Computed values

r2SCAN meta-GGA run on Pd₅Pt (P6̄2m, #189) finished: lattice constant a = 4.745 Å, lattice constant c = 4.627 Å, density = 13.38 g/cm³, mean distance to the nearest neighbour = 2.729 Å